[r2SCAN meta-GGA] Mn₂ScBC [Cmcm]: magnetic moment per atom = 0.00 Bohr magnetons per atom
[r2SCAN meta-GGA] AlAuNb [P6₃/mmc]: magnetic moment per atom = 0.00 Bohr magnetons per atom
[r2SCAN+U+rVV10] K3Mn2Cl9 [C2/c]: magnetic moment per atom = 0.00 Bohr magnetons per atom
[r2SCAN meta-GGA] Mo₂AgEuO₈ [I4̄]: magnetic moment per atom = 0.50 Bohr magnetons per atom
[r2SCAN+U] CeFeF6 [Fm-3m]: magnetic moment per atom = 0.75 Bohr magnetons per atom
[r2SCAN meta-GGA] Fe₂TaZr [Fm3̄m]: magnetic moment per atom = 0.00 Bohr magnetons per atom
[r2SCAN+U] Mn₂CrV₃P₆O₂₄ [P1]: magnetic moment per atom = 0.00 Bohr magnetons per atom
[r2SCAN+U] NpNaCsF₆ [P3̄1c]: magnetic moment per atom = 0.33 Bohr magnetons per atom
[r2SCAN meta-GGA] Ga₆NiCe [P4/mmm]: magnetic moment per atom = 0.00 Bohr magnetons per atom
[r2SCAN meta-GGA] MnLi₂NaH₆ [R3]: magnetic moment per atom = 0.20 Bohr magnetons per atom
[r2SCAN meta-GGA] NiVGe [Pnma]: magnetic moment per atom = 0.00 Bohr magnetons per atom
[r2SCAN meta-GGA] Cu₂CeLiP₂ [P3̄m1]: magnetic moment per atom = 0.16 Bohr magnetons per atom
[r2SCAN+rVV10] TcRbBr₅ [C2/c]: magnetic moment per atom = 0.00 Bohr magnetons per atom
[r2SCAN meta-GGA] GaMnPd₂ [I4/mmm]: magnetic moment per atom = 0.00 Bohr magnetons per atom
[r2SCAN+U] Li₄Mn₃VP₄O₁₆ [Pm]: magnetic moment per atom = 0.07 Bohr magnetons per atom
[r2SCAN meta-GGA] CuCaF₄ [I4₁/a]: magnetic moment per atom = 0.00 Bohr magnetons per atom